First-principles data

D03 Mg₃Y; r2SCAN-L; V/N: 24 Å3/atom
Nb₂Au [P-1]; r²SCAN; V/N: 18 Å3/atom